ωB97M(2) with measured sublimation enthalpies gives the reaction Ru(PhEt)(chd)(g) + 5/2 (CH3)3CNH2(g) → Ru(s) + 43/4 C2H4(g) + 5/2 HCN(g) (PhEt: ethylbenzene, chd: 1,3-cyclohexadiene) (remark: the same calculation in ωB97M-V missed its lab check) a reaction enthalpy at 298 K of 11.34 eV.

ωB97M-V with measured sublimation enthalpies and rev-vdW-DF2's formation energy of the solid gives the reaction Cu(hfac)(vtms)(g) + 2 Al(CH3CH(CH2)CH3)3(g) → CuAl2(s) + vtms(g) + 3/5 CF2CCHCCF(g) + 11/10 CH3CH(CH3)CH3(g) + 49/10 CH3C(CH2)CH3(g) + 2 CO(g) + 21/5 HF(g) (hfac: hexafluoroacetylacetonate, vtms: vinyltrimethylsilane, SiC5H12) (remark: this method missed its lab check) a reaction enthalpy at 298 K of 4.81 eV.